r2SCAN+rVV10 gives the reaction O-H* + AlHMe2 → O-AlMe2* + H2 (first ligand exchange) on hydroxylated m-HfO2(-111) with 2.3 terminal and 2.3 bridging OH per nm² (1.31 nm² cell) (remark: not checked against measurements) an adsorption energy before reaction (negative if bound) of -2.78 eV, a reaction energy (from the separated reactants to the separated products) of -3.18 eV, a reaction energy (from the separated reactants to the adsorbed products, before desorption) of -3.25 eV and a desorption energy of the gaseous product of 0.07 eV.
RPBE//r2SCAN+rVV10 predicts that the ligand transfer O* + NbCl5 → O-NbCl4* + Cl*, which hands Cl to a top Mg atom (originally bonded to 5 O) on clean MgO(100) surface (1.41 nm² cell) (remark: not checked against measurements) has an adsorption energy before reaction (negative if bound) of -1.01 eV.